formula & space group & system & method & formation energy [eV] \\
\hline
Ga2AuPdSr & Cmme & neutral gold on the gallium site (Au_Ga) (4-fold site), 30-site supercell, all Δμ = 0 relative to the elemental phases & r2SCAN & 0.22 \\